Calculated properties

1. amorphous indium zinc oxide with an atomic In:Zn ratio of 1:1, H atom (neighbours Zn at 1.64 Å (which has 3 O), In at 1.91 Å (4 O); nearest O at 2.90 and 2.96 Å) at an O vacancy holding one H (charge 0; as H on metal; the missing O was bonded to 1 In and 2 Zn; nearest metals Zn at 1.6 Å, In at 2.1 Å, Zn at 2.3 Å, In at 2.9 Å and Zn at 3.4 Å): HSE06 on r²SCAN geometries (remark: not checked against measurements; a learned potential made the glass; this form is never the stable one in HSE06) isotropic hyperfine coupling a_iso(¹H) 38.4 MHz, A_min(¹H) (hyperfine principal value of smallest magnitude) 34.6 MHz, intermediate-magnitude principal value of the ¹H hyperfine tensor 34.8 MHz, principal ¹H hyperfine coupling constant of greatest magnitude 45.8 MHz